DFT results

At the r²SCAN+rVV10 level, a surface O atom (bonded to 3 Al, and to Si of the adsorbate; 0.1 Å above the adsorbate-free surface's top heavy atom; one of 3 alike) beside reacted Si2Cl6 (split into Cl5Si2 (on Al and O) and Cl (on Al)) on bare alpha-Al$_{2}$O$_{3}$ (0001) (θ = 0.73 nm⁻²) (remark: other products may be lower) shows a shortest O-Al bond distance of 1.85 angstrom, a maximum O–Al bond length of 2.25 angstrom and a r(O_surf–Si_ads) of 1.75 angstrom.